[DFT-r2SCAN] Mg₄Rh₃Ni [R3̄m], neutral Rh_Ni center, 32 atoms per supercell: electronic density of states near the Fermi level (within about 0.4 eV) = 0.542 states/eV per atom
[DFT-HSE06] Ce₄Rh₁₂Si [Im3̄m], neutral Rh_Ce center, 34 atoms per supercell: electronic density of states near the Fermi level (within about 0.4 eV) = 0.669 states/eV per atom
[DFT-r2SCAN] SrIrZnSn [R3m], Pb_Sn center, 1/8 substitution: electronic density of states near the Fermi level (within about 0.4 eV) = 0.416 states/eV per atom
[DFT-HSE06] TaTi₅O₁₂ [C2/m], neutral V_Ti center (site 3 of 3), 36 atoms per supercell (remark: doubtful: the run may have ended in a false, metastable or unconverged electronic or spin state): electronic density of states near the Fermi level (within about 0.4 eV) = 0.245 states/eV per atom
[DFT-r2SCAN] ScAgSn [P6₃mc]: electronic density of states near the Fermi level (within about 0.4 eV) = 0.280 states/eV per atom
[DFT-PBEsol] RuCu₈Al₃ [P3m1], neutral V_Al center (next to 13 Cu and 1 Ru), 48 atoms per supercell: electronic density of states near the Fermi level (within about 0.4 eV) = 0.359 states/eV per atom
[DFT-r2SCAN] LiW31 [Fm-3m]: electronic density of states near the Fermi level (within about 0.4 eV) = 0.399 states/eV per atom
[DFT-r2SCAN] Ni₃Ge₂ [P2/c], Ga_Ge center (6-fold site), 1/12 substitution: electronic density of states near the Fermi level (within about 0.4 eV) = 0.478 states/eV per atom
[DFT (LDA)] Pt4PdS8 [R-3m], neutral S vacancy (3-fold site), 26-atom cell: electronic density of states near the Fermi level (within about 0.4 eV) = 0.343 states/eV per atom
[mBEEF] Sr₃Au₄Cu₂ [C2/m], neutral Oᵢ center, 27 atoms per supercell: electronic density of states near the Fermi level (within about 0.4 eV) = 0.329 states/eV per atom
[DFT-HSE06] Sc₈AgGa₂ [C2/m], neutral V_Sc center (10-fold site), 33 atoms per supercell: electronic density of states near the Fermi level (within about 0.4 eV) = 0.783 states/eV per atom
[DFT (LDA)] La₅Pb₃Sb [P6₃/mcm]: electronic density of states near the Fermi level (within about 0.4 eV) = 0.857 states/eV per atom
[DFT-PBEsol] ZrTi₇C₄ [Pm], neutral V_C center (site 1 of 3), 36 atoms per supercell: electronic density of states near the Fermi level (within about 0.4 eV) = 0.709 states/eV per atom
[DFT-r2SCAN] Ni₃GaB [R3̄m]: electronic density of states near the Fermi level (within about 0.4 eV) = 0.526 states/eV per atom
[rev-vdW-DF2] Hf₃Ge [P1], neutral Hfᵢ center, 32 atoms per supercell: electronic density of states near the Fermi level (within about 0.4 eV) = 0.758 states/eV per atom
[DFT-PBEsol] NbMoO5 [P4/nmm], N substituting for O (next to 1 Nb), 1 in 20: electronic density of states near the Fermi level (within about 0.4 eV) = 0.264 states/eV per atom
[BEEF-vdW] CaCu₂Sb₂O₄Se₂ [P1̄], As_Se center, 1/8 substitution: electronic density of states near the Fermi level (within about 0.4 eV) = 0.356 states/eV per atom
[DFT-HSE06] SrNiSiN [P4/nmm], As substituting for N, 1 in 8: electronic density of states near the Fermi level (within about 0.4 eV) = 0.258 states/eV per atom
[DFT-r2SCAN] Ca2Mg3Ga [R-3m]: electronic density of states near the Fermi level (within about 0.4 eV) = 0.566 states/eV per atom
[BEEF-vdW] Ba₂Zn₄InGe₃ [P4̄m2], neutral Nᵢ center, 30 atoms per supercell: electronic density of states near the Fermi level (within about 0.4 eV) = 0.313 states/eV per atom
[DFT-r2SCAN] LaYOs4 [F-43m], Sr substituting for Y, 1 in 4: electronic density of states near the Fermi level (within about 0.4 eV) = 1.022 states/eV per atom
[DFT-HSE06] Sr₄Zn [I4/mmm], Ga_Zn center, 1/5 substitution: electronic density of states near the Fermi level (within about 0.4 eV) = 0.887 states/eV per atom
[DFT-PBEsol] Ti₅Nb₂Au [I4/mmm], Zr_Ti center (next to 8 Ti), 1/20 substitution: electronic density of states near the Fermi level (within about 0.4 eV) = 1.472 states/eV per atom
[r²SCAN+SOC] Ru₃IrCu₂Al₆ [P4/mmm]: electronic density of states near the Fermi level (within about 0.4 eV) = 0.454 states/eV per atom
[DFT-PBEsol] HfZr₃Ir₄Sb₄ [P4̄2m]: electronic density of states near the Fermi level (within about 0.4 eV) = 0.321 states/eV per atom, G_VRH = 63.62 GPa, modulus of elasticity (Hill average) = 167.5 GPa, single-crystal elastic constant C11 = 248.8 GPa, single-crystal elastic constant C12 = 106.2 GPa, single-crystal elastic constant C13 = 105.3 GPa
[r²SCAN+rVV10] tetragonal Nb₄N₃, Co_Nb center (4-fold site), 5% Co-doped: electronic density of states near the Fermi level (within about 0.4 eV) = 0.385 states/eV per atom, spin polarisation near the Fermi level = -3.89 %, net μ_spin per cell = 1.666 μB, largest on-site spin moment = 1.702 μB
[DFT-PBEsol] LuAuSi [P6̄m2], Ga_Si center, 1/8 substitution: electronic density of states near the Fermi level (within about 0.4 eV) = 0.211 states/eV per atom
[DFT-r2SCAN] NiMn2Te4 [I41/amd], Fe substituting for Ni, 1 in 4 (remark: doubtful): electronic density of states near the Fermi level (within about 0.4 eV) = 0.485 states/eV per atom, spin polarisation near the Fermi level = 58.11 %, net μ_spin per cell = 30.19 μB, largest on-site spin moment = 4.103 μB
[AM05] Nb₆CuAs₂ [P6̄2m]: electronic density of states near the Fermi level (within about 0.4 eV) = 0.806 states/eV per atom
[DFT-HSE06] TiAlV2C4 [P-1], neutral V vacancy, 32-atom cell: electronic density of states near the Fermi level (within about 0.4 eV) = 0.183 states/eV per atom
[DFT-PBEsol] TiFeNiAl [F4̄3m], neutral V_Ti center, 32 atoms per supercell: electronic density of states near the Fermi level (within about 0.4 eV) = 0.696 states/eV per atom, spin polarisation near the Fermi level = 2.95 %, net μ_spin per cell = 1.293 μB, largest on-site spin moment = 0.225 μB
[DFT-HSE06] SrNiCuSi [P-6m2], neutral Cu interstitial, 32-atom cell: electronic density of states near the Fermi level (within about 0.4 eV) = 0.373 states/eV per atom